{"compound": "IrNbRhZn", "space_group": "#119", "method": "DFT-r2SCAN", "highest NQR line (Zn) [MHz]": 0.109}
{"compound": "AuBaCaPd", "space_group": "#160", "method": "DFT-r2SCAN", "highest NQR line (Au) [MHz]": 41.3}
{"compound": "BaMgIrAl2", "space_group": "P4/mmm", "method": "DFT-r2SCAN", "highest NQR line (Ba) [MHz]": 2.27}
{"compound": "La5Ga2Al", "space_group": "I4/mcm", "method": "DFT-r2SCAN", "highest NQR line (Al) [MHz]": 0.561}